Task: estimate the r2SCAN result for Mn on the Mo site in TaMo2 (I4/mmm) (1 in every 18 substituted).
Answer: D(E) averaged from about 0.4 eV below to about 0.4 eV above EF 0.443 states/eV per atom

Q: What does optB86b-vdW give for neutral interstitial Ar in ScRu2P2 (I4/mmm) (simulation box of 25 atoms)?
A: The D(E) averaged from about 0.4 eV below to about 0.4 eV above EF is 0.392 states/eV per atom.

Task: estimate the LDA result for Ag2Cu3NiSn2 (Pmm2).
Answer: D(E) averaged from about 0.4 eV below to about 0.4 eV above EF 0.361 states/eV per atom

Q: What does HSE06 give for a neutral Pt-on-Mo antisite defect in W2Mo2Ir3Pt (Pmm2) (simulation box of 32 atoms)?
A: The D(E) averaged from about 0.4 eV below to about 0.4 eV above EF is 0.419 states/eV per atom.

Q: What does PBEsol give for V5Cr (Cmmm)?
A: The D(E) averaged from about 0.4 eV below to about 0.4 eV above EF is 1.405 states/eV per atom.

Task: estimate the PBEsol result for Ag on the Pd site in LaPd2F8 (C2/m) (1 in every 6 substituted) (remark: doubtful: a missing or small moment may come from starting with too little spin, or none).
Answer: D(E) averaged from about 0.4 eV below to about 0.4 eV above EF 0.274 states/eV per atom

Task: estimate the r2SCAN+SOC result for Bi on the Ir site (12-fold site) in Ir3Si (I4/mcm) (1 in every 24 substituted).
Answer: D(E) averaged from about 0.4 eV below to about 0.4 eV above EF 0.500 states/eV per atom

Q: What does r2SCAN give for Ge on the Si site (next to 1 Mo, 5 Si and 4 W) in ordered W0.75Mo0.25Si2 (Cmmm) (with 12.5% germanium)?
A: The D(E) averaged from about 0.4 eV below to about 0.4 eV above EF is 0.113 states/eV per atom.

Task: estimate the optB88-vdW result for Cs on the Ba site (site 1 of 3) in Ba6Ga2O (P21/c) (1 in every 24 substituted).
Answer: D(E) averaged from about 0.4 eV below to about 0.4 eV above EF 0.954 states/eV per atom

Q: What does HSE06 give for CuLi4 (I4/m)?
A: The D(E) averaged from about 0.4 eV below to about 0.4 eV above EF is 0.335 states/eV per atom.

Q: What does optB88-vdW give for In on the Pb site in Ca5Pb3 (P63/mcm) (1 in every 12 substituted)?
A: The D(E) averaged from about 0.4 eV below to about 0.4 eV above EF is 0.668 states/eV per atom.

Q: What does MS-B86bl give for PdNiGe (P4/nmm)?
A: The D(E) averaged from about 0.4 eV below to about 0.4 eV above EF is 0.219 states/eV per atom.